Calculated properties

Q: What does r²SCAN give for MgMoNi6 [P4/mmm]?
A: The width of the energy range where the principal components of Re ε differ in sign is 0.00 eV and the mean interband ε″ (800–2500 nm) is 61.

Q: What does r²SCAN give for LaY3B24 [P4/mmm]?
A: The width of the energy range where the principal components of Re ε differ in sign is 0.00 eV and the mean interband ε″ (800–2500 nm) is 2.1.

Task: estimate the r²SCAN result for Sc4Rh5Zn [P4/mmm].
Answer: width of the energy range where the principal components of Re ε differ in sign 0.00 eV and mean interband ε″ (800–2500 nm) 43

Task: estimate the r²SCAN result for CaNi3P2 [C2/m].
Answer: width of the energy range where the principal components of Re ε differ in sign 0.00 eV and mean interband ε″ (800–2500 nm) 30

Q: What does r²SCAN give for Y3NiPd [C2/m]?
A: The width of the energy range where the principal components of Re ε differ in sign is 0.00 eV and the mean interband ε″ (800–2500 nm) is 39.

Q: What does r2SCAN+rVV10 give for La4Se3S [Cmmm]?
A: The width of the energy range where the principal components of Re ε differ in sign is 0.00 eV and the mean interband ε″ (800–2500 nm) is 15.

Q: What does r²SCAN give for ScNb2Al [P4/mmm]?
A: The width of the energy range where the principal components of Re ε differ in sign is 0.00 eV and the mean interband ε″ (800–2500 nm) is 54.

Q: What does r²SCAN give for YPtCuAl2 [I4mm]?
A: The width of the energy range where the principal components of Re ε differ in sign is 0.00 eV and the mean interband ε″ (800–2500 nm) is 41.

Q: What does r2SCAN+rVV10 give for La4SeS3 [Cmmm]?
A: The width of the energy range where the principal components of Re ε differ in sign is 0.00 eV and the mean interband ε″ (800–2500 nm) is 13.

Q: What does r²SCAN give for BaMg10Ag2 [Fmmm]?
A: The width of the energy range where the principal components of Re ε differ in sign is 0.00 eV and the mean interband ε″ (800–2500 nm) is 51.

Task: estimate the r²SCAN result for Mg5Zn6 [Cmmm].
Answer: width of the energy range where the principal components of Re ε differ in sign 0.00 eV and mean interband ε″ (800–2500 nm) 46

Task: estimate the r²SCAN result for Y3Mg3Au2Zn [P-62m].
Answer: width of the energy range where the principal components of Re ε differ in sign 0.00 eV and mean interband ε″ (800–2500 nm) 36